Simulation summary

With r²SCAN, we obtain for Mg2Si5N8 [Pmn21] a D_calc of 3.20 g/cm3, a formation energy ΔE_cp relative to the most competing phases of 129 meV per atom and a cohesive energy of the solid of 5.54 eV per atom. With r2SCAN+U, we obtain for purpurite (manganese(III) orthophosphate) a D_calc of 3.60 g/cm3 and a formation energy ΔE_cp relative to the most competing phases of 16 meV per atom. In the lab, it shows a density of 3.4 g/cm³ (purpurite). With GGA-PBEsol, we obtain for Cr2C (dichromium carbide) [Pbcn] a D_calc of 6.74 g/cm3, a formation energy ΔE_cp relative to the most competing phases of 32 meV per atom and a N(E_F) of 0.82 per eV per atom. Calculations on Fe9O10 [P-1] with r2SCAN+U+rVV10 yield a D_calc of 5.61 g/cm3 and a formation energy ΔE_cp relative to the most competing phases of 38 meV per atom.